Simulation summary

- Mg2Cd2ZnS5 in Cm, Cu substituting for Zn, site fraction 1/5: DFT (LDA) (remark: doubtful: it includes the strain energy of another functional's geometry) ΔE_sub 2.08 eV
- Ti2C in I41/amd, Sn substituting for Ti, 1 in 16: DFT-HSE06 (remark: doubtful: it includes the strain energy of another functional's geometry) ΔE_sub 2.79 eV
- c-zirconium(IV) nitride in I-43d, Mn substituting for Zr, site fraction 1/12: DFT (LDA) (remark: doubtful: it includes the strain energy of another functional's geometry) ΔE_sub 5.83 eV
- YSc5InN7 in R3m, Mn substituting for Sc (site 2 of 5), site fraction 1/15: r²SCAN+rVV10 (remark: doubtful: it includes the strain energy of another functional's geometry) ΔE_sub 3.97 eV
- In3Al3P5Sb in Pm, Ga substituting for In (next to 4 P), site fraction 1/6: PET-OMat-S (machine-learned potential) ΔE_sub -0.21 eV
- SrZnF5 in C2/c, Na substituting for Sr, 1 in 4: r²SCAN+D4+SOC (remark: doubtful: it includes the strain energy of another functional's geometry) ΔE_sub 7.29 eV
- Ti3NbGe5Si3 in P2, Zn substituting for Ge (next to 4 Ge, 1 Nb, 5 Si and 4 Ti), site fraction 1/15: DFT-PBEsol ΔE_sub 0.68 eV
- Ta2NbCN2 in P3m1, O substituting for N (next to 6 Ta), 1 in 8: MACE-MPA-0 (machine-learned potential) ΔE_sub -0.80 eV
- V2Pt2S3Se5 in Cm, P substituting for S (site 2 of 3), 1 in 6: r²SCAN+rVV10 (remark: doubtful: it includes the strain energy of another functional's geometry) ΔE_sub 1.12 eV
- Ge3Se2Te in P2_1/m, S substituting for Te, site fraction 1/8: AM05 (remark: doubtful: it includes the strain energy of another functional's geometry) ΔE_sub -0.20 eV
- Zr3NbO in R-3m, N substituting for O, 1 in 7: DFT-HSE06 ΔE_sub 1.52 eV
- Cu2CdSnSe2Te2 in Fmm2, Ag substituting for Cu, site fraction 1/8: DFT-r2SCAN ΔE_sub 0.10 eV